Simulation summary

We ran rev-vdW-DF2 on the reaction AlH3(N(CH3)3)* → AlH2(N(CH3)3)* + H* on Rh(111) precovered with 2.5 Me-amd per nm² (1.57 nm² cell, Me-amd: N,N'-dimethylacetamidinate) (remark: this method missed its lab check on clean surfaces' barriers; the clean surface's cell may differ in width) and found that its E_TS(covered) − E_TS(clean), both relative to the gas phase is 0.89 eV.
We ran optB88-vdW//rev-vdW-DF2 on the reaction RuCp2* → Ru(Cp)* + (Cp)* on Al-terminated RuAl(100) precovered with 2.5 (Cp) per nm² (surface cell area 1.61 nm²) (remark: the same calculation in rev-vdW-DF2 missed its lab check on clean surfaces' barriers; only an estimate, as no saddle converged; the clean surface's value is doubtful) and found that its E_TS(covered) − E_TS(clean), both relative to the gas phase is 0.89 eV.
We ran rev-vdW-DF2 on *H2O → *OH + *H on CH2CHCH2*-precovered Ir(111), 2.9 CH2CHCH2* nm⁻² (surface cell area 1.03 nm²) (remark: this method missed its lab check on clean surfaces' barriers; it binds differently on the clean surface) and found that its E_TS(covered) − E_TS(clean), both relative to the gas phase is -0.02 eV.
When the reaction Ru(CH2CHCHCH2)(PhEt)* → Ru(CH2CHCHCH)(PhEt)* + H* on Ru(10-15) precovered with 5.9 NH per nm² (1.69 nm² cell, PhEt: ethylbenzene) is calculated with RPBE//rev-vdW-DF2 (remark: the layer rearranges into a higher form than its reference, and a lower one may exist; the search may have missed a lower arrangement of the layer; it binds differently on the clean surface), the E_TS(covered) − E_TS(clean), both relative to the gas phase is 1.91 eV.